First-principles data

r²SCAN gives Ti3Ir2Ge3 (P-62m) a real part ε1 of the complex permittivity for 633 nm light of 14 and an imaginary part of the dielectric constant at a wavelength of 633 nm of 27. r²SCAN predicts that FeHf2 (Fd-3m) has a heat of formation of -0.05 eV per atom. r²SCAN gives Bi3Ag2NaS6 (C2/m) an atomic volume of 22.8 Å^3/atom. r²SCAN gives antiperovskite Mg3PN an atomic volume of 14.3 Å^3/atom. r2SCAN+rVV10 predicts that Np3NaRb2S8 (Pc) has a sulfur 3p band centre (filled states only, valence band top at zero) of -1.97 eV. r2SCAN+rVV10 gives C8H6CuN8 (C2/c) a heat of formation of 0.17 eV per atom. r2SCAN+rVV10 gives FrGdSe4 (P4/nbm) a highest spin moment in any atom-centred sphere of 7.02 μ_B. r2SCAN+rVV10 predicts that Ag2RbAsSe4 (I222) has an energy above the hull (EAH) of 21 meV atom⁻¹, a crystal binding energy relative to isolated atoms of 3.03 eV per atom and a calculated density of 5.25 g cm⁻³. r2SCAN+SOC predicts that (NH4)2MgF4 (P21/c) has a valence-band spin-splitting energy of 0.00 meV, a k-linear spin-splitting coefficient of the valence band of 0.00 eV Å, a spin-orbit-induced spin splitting in the conduction band of 0.00 meV and a conduction-band spin-splitting coefficient α of 0.00 eV Å. r²SCAN predicts that ScAuCaS3 (Cmcm) has an atomic volume of 22.3 Å^3/atom. r²SCAN predicts that In2Ag3Ca (P6_3/mmc) has an avg. Bader vol. (Ca) of 14.2 Å3, an avg. Bader vol. (Ag) of 23.1 Å3 and an avg. Bader vol. (In) of 23.4 Å3. r²SCAN gives MnZnGa (Cmcm) an average Bader charge of Mn of 0.32 e, an average Bader charge of Zn of -0.07 e and an average Bader charge of Ga of -0.24 e. HSE06 predicts that Cu4Zr3Ge4 (Immm) has a computed energy gap of 0.00 eV. r²SCAN gives BaInBF6 (P1) an effective mass of electrons in the layer plane of 0.87 mₑ, an electron effective mass for density of states calculations of 0.88 mₑ, an effective density of states for electrons at T = 300 K of 2.1e+19 cm⁻³, a gap to the next-higher conduction band of 2.16 eV, a hole effective mass of 5.4 mₑ and an effective hole mass in the layer plane of 3.7 mₑ. r²SCAN gives SnWTa14 (Cmmm) an Im ε_inter at ħω = 3 eV of 15 and an Im ε_inter at ħω = 5 eV of 15. r²SCAN predicts that GaZnRh (Pmmm) has a reflectivity (450 nm) of 32 %, a reflectivity (550 nm) of 50 %, a reflectivity (633 nm) of 61 % and a reflectivity (650 nm) of 62 %. r2SCAN+rVV10 gives TlK2SbI6 (R3) a potassium 3p occupation number per atom of 6.0, a potassium 3p band centre (filled states only, valence band top at zero) of -13.67 eV, a thallium 6s occupation number per atom of 1.9, a thallium 6s band centre (filled states only, valence band top at zero) of -4.57 eV, a thallium 6p occupation number per atom of 1.0 and an antimony 5s occupation number per atom of 2.0. r²SCAN predicts that Ru2CoZrB (P4/mmm) has a ⟨ε2^inter⟩ (800–2500 nm) of 21. r²SCAN predicts that ZnMgCa (P4/nmm) has an average Bader charge of Ca of 1.31 e, an average Bader charge of Mg of 1.18 e and an average Bader charge of Zn of -2.49 e. r²SCAN predicts that Ca2Na2CsF7 (I4/mmm) has an avg. Bader vol. (Cs) of 33.5 Å3, an avg. Bader vol. (Na) of 8.1 Å3, an avg. Bader vol. (Ca) of 11.5 Å3 and an avg. Bader vol. (F) of 17.2 Å3. r2SCAN+rVV10 gives Rb5LiO2Te (P4/mmm) an ab-plane effective electron mass of 0.48 mₑ and an effective mass of electrons along the crystallographic c axis of 0.37 mₑ. r2SCAN+U predicts that CuFe2P4O14 (P2_1/c) has an avg. Bader vol. (Cu) of 13.2 Å3, an avg. Bader vol. (Fe) of 7.5 Å3, an avg. Bader vol. (P) of 2.8 Å3 and an avg. Bader vol. (O) of 15.8 Å3. r²SCAN gives L10 CoPt (P4/mmm) (remark: metallic, and in good metals electrons carry most of the heat) a Wiedemann–Franz estimate of the electron thermal conductivity in PBEsol at 300 K of 190 W m⁻¹ K⁻¹, a B/G of 2.34, a longitudinal acoustic velocity of 4.78 km/s, a shear wave velocity of 2.49 km/s, a Debye sound velocity vD of 2.79 km/s, a Debye temperature of 350 K and a lower limit of lattice thermal conductivity of 0.97 W m⁻¹ K⁻¹. r²SCAN gives Mg3Pd (P63cm) a real part ε1 of the complex permittivity for 633 nm light of -14 and an imaginary part of the dielectric constant at a wavelength of 633 nm of 12.